Crystal & Case & Functional & Remark & Result \\
\hline
reactant complex for gas-phase oxidative addition of CH$_4$ to Ru(PF$_3$)$_4$ to give RuH(CH$_3$)(PF$_3$)$_4$ & spin singlet & PBE0-D3(BJ)//ωB97X-D3(BJ) & not checked against measurements & relative enthalpy ΔH at 298 K (isolated reactants taken as zero) -29.9 kJ/mol \\
the reaction CH3CH2CHC* → CH3CHCHC* + H* on Si-terminated HfSi(210) (axes b < c < a) & - & rev-vdW-DF2 & - & d$_{TS}$(C-H), breaking bond 1.63 Å; magnitude of the TS imaginary frequency with the slab atoms held fixed 860 cm-1; q$_{Bader}$(ads) at the TS -1.72 e; ΔZPE‡ (forward) -0.13 eV \\